First-principles data

MgScPdZn [Imm2]; SevenNet-0 (machine-learned potential); Sc2PdZn–Mg2PdZn mixing energy (Fm-3m endmembers as reference) -50.91 meV per atom